{"compound": "Y4Mg3Pt2", "space_group": "P2/m", "method": "r2SCAN", "remark": "−0.55 eV on another face", "ΔE(H*) − ΔE(CH3*) computed with r2SCAN [eV]": -0.80}